compound & symmetry & system & method & remark & result \\
\hline
4H-carborundum & - & Mo dopant on a Si site, 4H polytype, charge -1, spin 3/2, on the quasi-cubic site of Si, about Cs symmetry, nucleus: Si with 4 C at 1.85 to 1.91 Å, 3.16 Å from the atom with the most spin, mean of 2 alike & DD-PBE0 on HSE06 geometries & - & net spin on the atom (in its Voronoi cell) 0.035 electrons \\
monoclinic hafnium dioxide & - & Al dopant on a Hf site neighboring a W dopant on a Hf site, charge -1, spin 1, about C1 symmetry, nucleus: Hf with 7 O at 2.04 to 2.25 Å, 3.45 Å from the atom with the most spin & r2SCAN on HSE06 geometries & - & net spin on the atom (in its Voronoi cell) 0.007 electrons \\
C & Fd-3m & Na on C's site, charge -2, spin 1/2, about C3v symmetry, nucleus: C with 4 C at 1.52 to 1.54 Å, 3.63 Å from the atom with the most spin, mean of 3 alike & r2SCAN on HSE06 geometries & - & net spin on the atom (in its Voronoi cell) 0.012 electrons \\
rutile titanium(IV) oxide & P42/mnm & Ga dopant on a Ti site neighboring an O monovacancy, charge 0, spin 1/2, about C1 symmetry, nucleus: O with 3 Ti at 1.86 to 2.01 Å, 2.01 Å from the atom with the most spin & r2SCAN on HSE06 geometries & the defect's images may have set the spin's place & net spin on the atom (in its Voronoi cell) 0.011 electrons \\
HfSiO4 & I41/amd & La on Hf's site next to P on Si's site, charge +1, spin 1/2, about C2v symmetry, nucleus: Si with 4 O at 1.61 to 1.62 Å, 1.62 Å from the atom with the most spin & r2SCAN on HSE06 geometries & not a gapped ground state in this method & net spin on the atom (in its Voronoi cell) -0.007 electrons \\
alpha-aluminium oxide & - & Mo interstitial defect, charge +2, spin 1, about S6 symmetry, nucleus: Mo with 6 O at 2.07 Å and 2 Al at 2.30 Å, part of the defect and with the most spin & PBEsol on HSE06 geometries & - & net spin on the atom (in its Voronoi cell) 1.455 electrons \\
elemental silicon & - & substitutional Ga neighboring a Ni interstitial defect, charge 0, spin 1/2, about Cs symmetry, nucleus: Ni with 5 Si at 2.31 to 2.36 Å and 1 Ga at 2.37 Å, part of the defect and with the most spin & PBEsol on HSE06 geometries & - & net spin on the atom (in its Voronoi cell) 0.152 electrons \\
hexagonal La2O3 & P-3m1 & Zn on La's site, charge +1, spin 1, about Cs symmetry, nucleus: La with 7 O at 2.34 to 2.79 Å, 2.79 Å from the atom with the most spin, mean of 2 alike & r2SCAN on HSE06 geometries & a lower, rearranged state exists & net spin on the atom (in its Voronoi cell) -0.006 electrons \\
cubic Y2O3 & Ia-3 & F on O's site next to F on O's site, charge -1, spin 1/2, about C1 symmetry, nucleus: Y with 6 O at 2.25 to 2.37 Å, 3.65 Å from the atom with the most spin & PBEsol on HSE06 geometries & - & net spin on the atom (in its Voronoi cell) 0.124 electrons \\
wurtzite AlN & P63mc & Zn on Al's site next to Zr on Al's site, charge -1, spin 1/2, about Cs symmetry, nucleus: Al with 4 N at 1.84 to 1.90 Å, 3.26 Å from the atom with the most spin, mean of 2 alike & r2SCAN on HSE06 geometries & - & net spin on the atom (in its Voronoi cell) 0.008 electrons \\
tetragonal strontium titanium oxide & - & Pd dopant on a Ti site, charge -2, spin 1, about Ci symmetry, nucleus: Ti with 6 O at 1.80 to 2.02 Å, 3.89 Å from the atom with the most spin, mean of 2 alike & r2SCAN on HSE06 geometries & some of the distortion may be the host's own & net spin on the atom (in its Voronoi cell) 0.030 electrons \\
zinc-blende SiGe & F-43m & Hg dopant on a Si site, an ordered alloy, charge -1, spin 1/2, about Cs symmetry, nucleus: Ge with 4 Si at 2.40 to 2.41 Å, 3.82 Å from the atom with the most spin, mean of 2 alike & HSE06 & sensitive to the k-mesh & net spin on the atom (in its Voronoi cell) 0.033 electrons; net s spin on the atom (in its PAW sphere) 0.003 electrons; net p spin on the atom (in its PAW sphere) 0.019 electrons; net d spin on the atom (in its PAW sphere) 0.001 electrons \\
β-Si3N4 & P63/m & Cd on Si's site, charge 0, spin 1, about Cs symmetry, nucleus: Cd with 4 N at 2.03 to 2.13 Å, part of the defect, 2.1 Å from the atom with the most spin & HSE06 & - & net spin on the atom (in its Voronoi cell) 0.033 electrons; net s spin on the atom (in its PAW sphere) -0.010 electrons; net p spin on the atom (in its PAW sphere) -0.003 electrons; net d spin on the atom (in its PAW sphere) 0.045 electrons; net f spin on the atom (in its PAW sphere) 0.005 electrons \\
monoclinic zirconium oxide & P21/c & C dopant on an O site neighboring a Si dopant on a Zr site, charge +3, spin 1/2, on the O site with 3 Zr at a mean 2.09 Å, about C1 symmetry, nucleus: Si with 4 O at 1.71 to 1.84 Å and 1 C at 1.85 Å, part of the defect, 1.85 Å from the atom with the most spin & DD-PBE0 on HSE06 geometries & - & net spin on the atom (in its Voronoi cell) 0.024 electrons \\
HfZrO4 & Pc & C on O's site next to Sc on Hf's site, polar orthorhombic phase, Hf and Zr in alternate (001) planes, charge +2, spin 1/2, on the O site with 1 Hf and 2 Zr at a mean 2.11 Å, about C1 symmetry, nucleus: Sc with 6 O at 2.04 to 2.17 Å and 1 C at 2.26 Å, part of the defect, 2.26 Å from the atom with the most spin & r2SCAN on HSE06 geometries & - & net spin on the atom (in its Voronoi cell) 0.083 electrons \\
zinc-blende GaAs & F-43m & C on As's site next to a vacancy of As, charge -1, spin 1/2, about C1 symmetry, nucleus: Ga with 3 As at 2.50 to 2.61 Å and 1 Ga at 2.84 Å, 3.56 Å from the atom with the most spin & PBEsol on HSE06 geometries & this charge is never the stable one & net spin on the atom (in its Voronoi cell) 0.047 electrons \\
gallium monophosphide & - & Si dopant on a Ga site neighboring a Ga monovacancy, charge +1, spin 3/2, about Cs symmetry, nucleus: P with 3 Ga at 2.34 to 2.37 Å, 3.92 Å from the atom with the most spin, mean of 2 alike & DD-PBE0 on HSE06 geometries & the ground state is unsure & net spin on the atom (in its Voronoi cell) 0.563 electrons \\
germanium & - & Mn interstitial defect, at the measured lattice, charge +1, spin 2, about C3v symmetry, nucleus: Ge with 4 Ge at 2.45 Å, 4.91 Å from the atom with the most spin & HSE06 & - & net spin on the atom (in its Voronoi cell) 0.004 electrons; net s spin on the atom (in its PAW sphere) -0.004 electrons; net p spin on the atom (in its PAW sphere) 0.002 electrons; net d spin on the atom (in its PAW sphere) 0.001 electrons \\
β-Ga2O3 & C2/m & Cl on O's site next to Li on Ga's site, charge +1, spin 1, on the Ga site with 4 O at a mean 1.84 Å and the O site with 3 Ga at a mean 1.91 Å, about Cs symmetry, nucleus: Ga with 4 O at 1.82 to 1.89 Å, 1.89 Å from the atom with the most spin, mean of 2 alike & DD-PBE0 on HSE06 geometries & - & net spin on the atom (in its Voronoi cell) -0.005 electrons \\
gallium mononitride & - & Al dopant on a Ga site neighboring a Mn dopant on a Ga site, charge +1, spin 3/2, about C1 symmetry, nucleus: Al with 4 N at 1.88 to 1.90 Å, part of the defect, 3.21 Å from the atom with the most spin & HSE06 & - & net spin on the atom (in its Voronoi cell) 0.013 electrons; net s spin on the atom (in its PAW sphere) 0.002 electrons; net p spin on the atom (in its PAW sphere) 0.004 electrons; net d spin on the atom (in its PAW sphere) 0.002 electrons \\